Computed values

formula  symmetry  system  functional  distance from N to its nearest atom (at the core, charge +1) [Å]  Löwdin charge of N (at the core, charge +1) [e]  distance of its best site from the core's centre (charge +1) [Å]  excess Voronoi volume of its best site in the clean core (charge +1) [%]
silicon carbide  #186  interstitial N at the Si core of the basal 90° Shockley partial, 4H polytype, Burgers vector 1/3⟨1-100⟩, line along ⟨11-20⟩, glide plane (0001), core structure: glide set, with the double-period reconstruction, one defect per 12.3 Å of line  DFT-r2SCAN  1.50  -0.72  0.9  5.6